Simulation summary

3C-carborundum [F-43m, no. 216], silicon self-interstitial, 3C polytype, charge +1, spin 1/2, about Cs symmetry, nucleus: Si with 4 C at 1.80 to 1.93 Å and 1 Si at 2.32 Å, 2.32 Å from the atom with the most spin by HSE06 (remark: this charge is never the stable one; the state is in doubt; the isotropic part lacks core polarization) => ²⁹Si a_iso -41.5 MHz, anisotropic ²⁹Si hyperfine constant b (A∥ = a + 2b) -0.34 MHz
diamond cubic elemental silicon [Fd-3m, no. 227], fluorine interstitial neighboring zinc on a lattice site, charge +1, spin 1, about Cs symmetry, nucleus: Si with 3 Si at 2.32 to 2.34 Å and 1 Zn at 2.42 Å, 4.2 Å from the atom with the most spin, mean of 2 alike by PBEsol on HSE06 geometries (remark: the ground state is unsure; not fully relaxed; sensitive to the k-mesh; the isotropic part lacks core polarization) => ²⁹Si a_iso -13.4 MHz, anisotropic ²⁹Si hyperfine constant b (A∥ = a + 2b) -9.20 MHz
beta-Si3N4 [P63/m], B on Si's site next to C on N's site, charge +1, spin 1/2, on the N site with 3 Si at a mean 1.73 Å, about C1 symmetry, nucleus: Si with 4 N at 1.70 to 1.91 Å, 2.71 Å from the atom with the most spin by r2SCAN on HSE06 geometries (remark: the isotropic part lacks core polarization) => ²⁹Si a_iso -21.6 MHz, anisotropic ²⁹Si hyperfine constant b (A∥ = a + 2b) -2.14 MHz
low quartz (silicon(IV) oxide), hydrogen interstitial neighboring fluorine substituting for oxygen, charge +1, spin 1/2, about C1 symmetry, nucleus: Si with 3 O at 1.57 to 1.59 Å and 1 F at 1.79 Å, 1.98 Å from the atom with the most spin by DD-PBE0 on HSE06 geometries (remark: this charge is never the stable one; the isotropic part lacks core polarization) => ²⁹Si a_iso 26.3 MHz, anisotropic ²⁹Si hyperfine constant b (A∥ = a + 2b) -3.08 MHz